Formula & Space group & Theory & Width of hyperbolic range [eV] & Mean interband ε2 from 800 to 2500 nm \\
\hline
tetragonal In3AuSr & I4mm & DFT (r2SCAN) & 0.00 & 21 \\
hexagonal Mg2CuSe3 & P6_3/mcm & DFT (r2SCAN) & 1.36 & 3.4 \\